Computed values

When TiMo3S7Se (Pm) is calculated with r2SCAN+D3(BJ)-ATM, the electronic density of states near the Fermi level (within about 0.4 eV) is 0.299 states/eV per atom.

We ran vdW-DF2 on Sr-site Mg in Ba<sub>5</sub>Sr<sub>4</sub>Ca<sub>4</sub> (P-1) (1 in 8) and found that its electronic density of states near the Fermi level (within about 0.4 eV) is 1.243 states/eV per atom.

We ran DFT-r2SCAN on a neutral vacant O site (3-fold site) in SiBi<sub>3</sub>O<sub>7</sub> (P6<sub>3</sub>) (44-atom cell) and found that its electronic density of states near the Fermi level (within about 0.4 eV) is 0.318 states/eV per atom.

We ran r2SCAN-L on Pb<sub>2</sub>HgSnTeSe<sub>3</sub> (Pm) and found that its electronic density of states near the Fermi level (within about 0.4 eV) is 0.152 states/eV per atom.

When Mg<sub>4</sub>La<sub>2</sub>PdAu (Amm2) is calculated with DFT-r2SCAN, the electronic density of states near the Fermi level (within about 0.4 eV) is 0.573 states/eV per atom.

We ran DFT-HSE06 on a neutral vacant Ga site in V<sub>3</sub>GaN (Cmcm) (30-atom cell) and found that its electronic density of states near the Fermi level (within about 0.4 eV) is 0.505 states/eV per atom.

When Sn-site Cu in NiAs-type PtSn (1 in 16) is calculated with DFT-PBEsol, the electronic density of states near the Fermi level (within about 0.4 eV) is 0.367 states/eV per atom.

When Ti10SiGe (C2/m) is calculated with SCAN+rVV10, the electronic density of states near the Fermi level (within about 0.4 eV) is 1.168 states/eV per atom.

When a neutral vacant Sn site (site 3 of 4) in Sr<sub>3</sub>Cu<sub>2</sub>Sn<sub>7</sub> (P2/m) (24-atom cell) is calculated with DFT-r2SCAN, the electronic density of states near the Fermi level (within about 0.4 eV) is 0.370 states/eV per atom.

We ran DFT-PBEsol on a neutral vacant La site in SrLa<sub>2</sub>Ag<sub>2</sub>Al<sub>7</sub> (C2/m) (36-atom cell) and found that its electronic density of states near the Fermi level (within about 0.4 eV) is 0.441 states/eV per atom.

We ran DFT-PBEsol on Sc<sub>6</sub>Sb<sub>5</sub>Te (C2/m) and found that its electronic density of states near the Fermi level (within about 0.4 eV) is 0.283 states/eV per atom, its Hill shear modulus is 39.72 GPa, its aggregate Young's modulus Y (VRH) is 100.6 GPa, its Voigt-Reuss-Hill Poisson ratio ν<sub>VRH</sub> is 0.266, its polycrystalline longitudinal sound velocity is 4.679 km/s and its polycrystalline transverse sound velocity is 2.641 km/s.

When Sc2Rh4Zn2B (I4/mmm) is calculated with DFT-r2SCAN, the electronic density of states near the Fermi level (within about 0.4 eV) is 0.342 states/eV per atom.

When a neutral vacant Ag site in Ag<sub>6</sub>Al (R-3) (28-atom cell) is calculated with LAK, the electronic density of states near the Fermi level (within about 0.4 eV) is 0.275 states/eV per atom.

We ran DFT-PBEsol on the (10-10) surface of PtAu (P63/mmc) (14.5 Å film) and found that its electronic density of states near the Fermi level (within about 0.4 eV) is 0.718 states/eV per atom.

When B2 TiRu (Pm-3m) is calculated with mBEEF, the electronic density of states near the Fermi level (within about 0.4 eV) is 0.248 states/eV per atom.

We ran r2SCAN+SOC on a neutral vacant P site in Ga<sub>4</sub>N<sub>3</sub>P (R3m) (32-atom cell) and found that its electronic density of states near the Fermi level (within about 0.4 eV) is 0.119 states/eV per atom.